Calculated properties

formula; symmetry; theory; result
InHfF₆; Fm3̄m; r²SCAN; "DOS effective mass md* of the conduction band 3.4 mₑ; CB effective density of states at 300 K 1.6e+20 cm⁻³; energy distance to the next-lowest conduction band with the same spin orientation 2.74 eV; effective mass of holes 7.8 mₑ; hole density-of-states effective mass 16 mₑ; effective density of states in the valence band at 300 K 1.6e+21 cm⁻³"
BiCuHfS4; Imma; r²SCAN; "DOS effective mass md* of the conduction band 0.41 mₑ; CB effective density of states at 300 K 6.6e+18 cm⁻³; energy separation between the two lowest conduction bands 0.77 eV; effective mass of holes 0.75 mₑ; hole density-of-states effective mass 1.0 mₑ; effective density of states in the valence band at 300 K 2.7e+19 cm⁻³"